W2Mo2STe7 (P1), neutral Mo interstitial, 24-atom cell, from the pure elements / HSE06 (remark: doubtful: it includes the strain energy of another functional's geometry) / ΔE$_f$: 2.99 eV
Hf$_2$Mg$_2$SbAs (No. 63) / r²SCAN / transverse wave speed c$_T$ in a polycrystalline solid: 2.389 km/s / θ$_D$ from the mean sound velocity: 284.3 K